Computed values

## orthorhombic Ge2Pd3Pt3Si (space group No. 38)
r²SCAN results
volume: 15 Å^3/atom

## trigonal ordered Sn0.75Ge0.25S0.5Se1.5 (space group No. 156), +0.8% biaxial strain in the (0001) plane
HSE06+D3(BJ) results
volume: 23 Å^3/atom